Computed values

Crystal; Symmetry; Case; experiment; Method; Result
lead telluride; Fm-3m; -; shear modulus = 22 GPa (cubic, 293 K, polycrystal average from single-crystal data), Young's modulus = 54.1 GPa (300 K, ultrasonic pulse-echo), Poisson's ratio = 0.28 (300 K, from measured sound speeds, ultrasonic pulse-echo), longitudinal speed of sound = 2900 m/s (NaCl type), transverse speed of sound = 1610 m/s, or 1.61 km/s (rock-salt, ultrasonic); LDA; "polycrystalline shear modulus in the Voigt-Reuss-Hill approximation 29.46 GPa; polycrystalline Young's modulus (Hill) 73.57 GPa; Poisson's ratio (Voigt–Reuss–Hill average) 0.249; aggregate compressional wave velocity VP 3.207 km/s; polycrystalline transverse sound velocity 1.854 km/s"
Pd2GeBi; Cm; at 5 GPa; -; RPBE; DOS within ~0.2 eV of EF 0.332 states/eV per atom